the gas-phase dissociative electron attachment e⁻ + ZnMe(OSiH3) → ZnMe + SiH3O⁻ was studied in ωB97M-V//ωB97X-D3(BJ) (remark: not checked against measurements), where its E$_{th}$ (thermochemical, 0 K) equals 1.50 eV.
the gas-phase ion-pair formation e⁻ + Ti(NMe2)2(OH)2 → Ti(NMe2)(OH)2⁺ + NMe2⁻ + e⁻ was studied in B2GP-PLYP-D3(BJ)//ωB97X-D3(BJ) (remark: not checked against measurements), where its E$_{th}$ (thermochemical, 0 K) equals 9.13 eV.
Within PBE0-D3(BJ)//ωB97X-D3(BJ), the gas-phase EI fragmentation pathway MoO$_{2}$(NH$_{2}$)$_{2}$ + e⁻ → [MoO$_{2}$(NH$_{2}$)]⁺ + NH$_{2}$ + 2e⁻ (remark: not checked against measurements) is found to have an E$_{th}$ (thermochemical, 0 K) of 12.26 eV.
Within ωB97M-V//ωB97X-D3(BJ), the gas-phase dissociative electron attachment e⁻ + MoCpBr → MoBr + Cp⁻ (remark: not checked against measurements) is found to have an E$_{th}$ (thermochemical, 0 K) of 2.00 eV.
Within PBE0-D3(BJ)//ωB97X-D3(BJ), the gas-phase dissociative ionization e⁻ + TiMeF2 → TiF2 + CH3⁺ + 2 e⁻ (remark: not checked against measurements) is found to have an E$_{th}$ (thermochemical, 0 K) of 12.71 eV.
the gas-phase dissociative electron attachment e⁻ + Si(NEt2) → Si + NEt2⁻ was studied in r2SCAN-D4//ωB97X-D3(BJ) (remark: not checked against measurements), where its E$_{th}$ (thermochemical, 0 K) equals 3.14 eV.
the gas-phase dissociative ionization e⁻ + Al(NEtMe)2 → Al(NEtMe) + NEtMe⁺ (rearranged) + 2 e⁻ was studied in B2GP-PLYP-D3(BJ)//ωB97X-D3(BJ) (remark: not checked against measurements), where its E$_{th}$ (thermochemical, 0 K) equals 7.18 eV.
the gas-phase dissociative electron attachment e⁻ + hfac → CF3C(O)CHCO⁻ + CF3 (parent molecule: the neutral radical of the hexafluoroacetylacetonato ligand) was studied in PBE0-D3(BJ)//ωB97X-D3(BJ) (remark: not checked against measurements), where its E$_{th}$ (thermochemical, 0 K) equals -0.38 eV.
Within PBE0-D3(BJ)//ωB97X-D3(BJ), electron ionization of gaseous RuBr$_{2}$(CO) with neutral loss of RuBr$_{2}$ to leave CO⁺ and 2 free electrons (remark: not checked against measurements) is found to have an E$_{th}$ (thermochemical, 0 K) of 15.52 eV.
the gas-phase dissociative ionization e⁻ + Mo(NtBu)Br2 → MoBr2 + NtBu⁺ (rearranged) + 2 e⁻ was studied in r2SCAN-D4//ωB97X-D3(BJ) (remark: not checked against measurements), where its E$_{th}$ (thermochemical, 0 K) equals 10.76 eV.
the gas-phase dissociative ionization e⁻ + Cu(NHMe) → Cu⁺ + NHMe + 2 e⁻ was studied in CCSD(T)//ωB97X-D3(BJ) (remark: not checked against measurements), where its E$_{th}$ (thermochemical, 0 K) equals 10.06 eV.
the gas-phase dissociative ionization e⁻ + MoSF2 → MoF2⁺ + S + 2 e⁻ was studied in ωB97M-V//ωB97X-D3(BJ) (remark: not checked against measurements; unsure, as CCSD(T) disagrees), where its E$_{th}$ (thermochemical, 0 K) equals 13.18 eV.
Within PBE0-D3(BJ)//ωB97X-D3(BJ), the gas-phase dissociative electron attachment e⁻ + ZrCl(OMe)2 → Zr(OMe)2 + Cl⁻ (remark: not checked against measurements; a ground state's spin is unsure) is found to have an E$_{th}$ (thermochemical, 0 K) of 1.94 eV.
Within B2GP-PLYP-D3(BJ)//ωB97X-D3(BJ), the gas-phase dissociative ionization e⁻ + Nb(O)Me2 → NbMe2 + O⁺ + 2 e⁻ (remark: not checked against measurements) is found to have an E$_{th}$ (thermochemical, 0 K) of 21.61 eV.
Within B2GP-PLYP-D3(BJ)//ωB97X-D3(BJ), the gas-phase ion-pair formation e⁻ + SiMe3(SH) → SiMe3⁺ + SH⁻ + e⁻ (remark: not checked against measurements) is found to have an E$_{th}$ (thermochemical, 0 K) of 7.97 eV.
Within CCSD(T)//ωB97X-D3(BJ), the process TeCl(g) + e⁻ → Te⁺(g) + Cl(g) + 2e⁻ (remark: not checked against measurements) is found to have an E$_{th}$ (thermochemical, 0 K) of 11.42 eV.
Within r2SCAN-D4//ωB97X-D3(BJ), the gas-phase electron-impact dissociative ionization CH$_{2}$SiH$_{3}$ + e⁻ → H⁺ + SiH$_{3}$CH + 2e⁻ (parent molecule: silylmethyl radical) (remark: not checked against measurements) is found to have an E$_{th}$ (thermochemical, 0 K) of 17.92 eV.
the gas-phase electron-impact dissociative ionization CH$_{2}$F$_{2}$ + e⁻ → H⁺ + CHF$_{2}$ + 2e⁻ was studied in CCSD(T)//ωB97X-D3(BJ), where its E$_{th}$ (thermochemical, 0 K) equals 17.92 eV.
Within r2SCAN-D4//ωB97X-D3(BJ), the gas-phase dissociative ionization e⁻ + Si(nPr)(OMe)3 → Si(OMe)3 + nPr⁺ (rearranged) + 2 e⁻ (remark: not checked against measurements) is found to have an E$_{th}$ (thermochemical, 0 K) of 10.87 eV.
Within ωB97M-V//ωB97X-D3(BJ), the gas-phase dissociative electron attachment e⁻ + TiCl3(NHMe) → TiCl2(NHMe) + Cl⁻ (remark: not checked against measurements; unsure, as CCSD(T) disagrees) is found to have an E$_{th}$ (thermochemical, 0 K) of 0.31 eV.
Within r2SCAN-D4//ωB97X-D3(BJ), the gas-phase electron-impact dissociative ionization CHI$_{2}$ + e⁻ → I⁺ + CHI + 2e⁻ (remark: not checked against measurements; a ground state's spin is unsure) is found to have an E$_{th}$ (thermochemical, 0 K) of 13.13 eV.
Within r2SCAN-D4//ωB97X-D3(BJ), the gas-phase dissociative ionization e⁻ + Ga(NMe3) → Ga⁺ + NMe3 + 2 e⁻ (remark: not checked against measurements) is found to have an E$_{th}$ (thermochemical, 0 K) of 6.74 eV.
Within ωB97M-V//ωB97X-D3(BJ), SH⁻ formation from CF$_{3}$SH by gas-phase DEA with loss of neutral CF$_{3}$ (parent molecule: trifluoromethanethiol) (remark: not checked against measurements) is found to have an E$_{th}$ (thermochemical, 0 K) of 1.09 eV.
Within ωB97M-V//ωB97X-D3(BJ), the gas-phase dissociative electron attachment e⁻ + AuMe(PH3) → Au(PH3) + CH3⁻ (remark: not checked against measurements) is found to have an E$_{th}$ (thermochemical, 0 K) of 3.18 eV.
Within r2SCAN-D4//ωB97X-D3(BJ), the gas-phase dissociative ionization e⁻ + Si(iBu)F3 → SiF3 + iBu⁺ (rearranged) + 2 e⁻ (remark: not checked against measurements) is found to have an E$_{th}$ (thermochemical, 0 K) of 10.36 eV.
Within CCSD(T)//ωB97X-D3(BJ), the gas-phase dissociative electron attachment e⁻ + PCl2(NHMe) → PCl(NHMe)⁻ + Cl (remark: not checked against measurements) is found to have an E$_{th}$ (thermochemical, 0 K) of 2.22 eV.
Within r2SCAN-D4//ωB97X-D3(BJ), the gas-phase dissociative electron attachment e⁻ + HfCl2(OtBu) → HfCl2 + OtBu⁻ (remark: not checked against measurements) is found to have an E$_{th}$ (thermochemical, 0 K) of 3.76 eV.
Within r2SCAN-D4//ωB97X-D3(BJ), the gas-phase electron-impact dissociative ionization PtF$_{3}$ + e⁻ → F⁺ + PtF$_{2}$ + 2e⁻ (remark: not checked against measurements) is found to have an E$_{th}$ (thermochemical, 0 K) of 19.96 eV.
the gas-phase dissociative electron attachment e⁻ + GeFI → GeI + F⁻ was studied in B2GP-PLYP-D3(BJ)//ωB97X-D3(BJ) (remark: not checked against measurements), where its E$_{th}$ (thermochemical, 0 K) equals 1.89 eV.
Within ωB97M-V//ωB97X-D3(BJ), the reaction WO$_{2}$Cl(g) + e⁻ → WOCl⁺(g) + O(g) + 2e⁻ (remark: not checked against measurements) is found to have an E$_{th}$ (thermochemical, 0 K) of 15.52 eV.
Within r2SCAN-D4//ωB97X-D3(BJ), the gas-phase dissociative electron attachment e⁻ + GaHMeCl → GaHMe⁻ + Cl (remark: not checked against measurements) is found to have an E$_{th}$ (thermochemical, 0 K) of 3.68 eV.
Within CCSD(T)//ωB97X-D3(BJ), the gas-phase dissociative ionization e⁻ + AsMe2(NHMe) → AsMe(NHMe)⁺ + CH3 + 2 e⁻ (remark: not checked against measurements) is found to have an E$_{th}$ (thermochemical, 0 K) of 9.13 eV.